C$_{28}$H$_{32}$B$_2$N$_8$O$_2$S$_4$U [P-1] / r2SCAN+rVV10 shifted to the HSE06 gap / refractive index at 589 nm (at 28° from a) 1.76 / refractive index at 589 nm (at 44° from c) 1.86 / refractive index at 589 nm (at 46° from c) 1.97
TiSnSe [P4/nmm] / r2SCAN meta-GGA / interband ε2 (0.5 eV) 6.8 / interband ε2 (0.75 eV) 11 / interband ε2 (1 eV) 17 / interband ε2 (1.25 eV) 20 / interband ε2 (1.5 eV) 19 / interband ε2 (2 eV) 21
L21 Au$_2$MnIn / r2SCAN meta-GGA / electrons per atom (filled shells, In 5p) 2.8 / band centre from the Fermi level (filled shells, In 5p) -3.93 eV
Ca$_2$TbUO$_6$ [R3] / r2SCAN+U / site moments without 4f moments (U) 0.90 μB